Computed values

[HSE] o-phase Hf0.5Zr0.5O2(100) on an amorphous SiO2 layer, Hf atom (bonded to 6 O at 1.98 to 2.41 Å and 2 F at 2.09 to 2.35 Å; bonded to the added F; 1.4 Å into the orthorhombic Hf0.5Zr0.5O2 from the interface) at an O vacancy with added 2 F (charge +2; 0.3 Å into the orthorhombic Hf0.5Zr0.5O2 from the interface) in a stack (remark: one small model of the interface; the alloy is an ordered stand-in; the defect has rebonded away from its first site): Hf IAO charge (ground state) = 1.64 e